## lanthanum oxyorthosilicate (La2SiO5) (P21/c), p-type carriers
r2SCAN + SOC results
remark: The holes are so heavy that they may hop rather than move in bands, which the calculation assumes
Seebeck coefficient at 300 K (doping 1e+18 per cm³): 799 μV/K
Seebeck coefficient at 300 K (doping 1e+19 per cm³): 600 μV/K
Seebeck coefficient at 300 K (doping 1e+20 per cm³): 402 μV/K
Seebeck coefficient at 300 K (doping 1e+21 per cm³): 206 μV/K

## CaSc3B4O12 (R32)
r2SCAN results
rms displacement along one axis at 298 K (Ca): 0.105 Å
rms displacement along one axis at 298 K (Sc): 0.076 Å
rms displacement along one axis at 298 K (B): 0.079 Å
rms displacement along one axis at 298 K (O): 0.097 Å

## B8O (Cm), at 600 K
r2SCAN results
lattice thermal conductivity (a): 44 W/(m K)
lattice thermal conductivity (b): 38 W/(m K)
lattice thermal conductivity (c): 32 W/(m K)

## Ag3Zn4F12 (Im-3)
r2SCAN results
mean phonon frequency (Ag): 100 cm-1
mean phonon frequency (Zn): 185 cm-1
mean phonon frequency (F): 249 cm-1